DFT results

Q: What does r²SCAN give for Sc₅Co₂IrIn₂ (P4/mbm)?
A: The N(E_F) with SOC is 0.55 per eV per atom.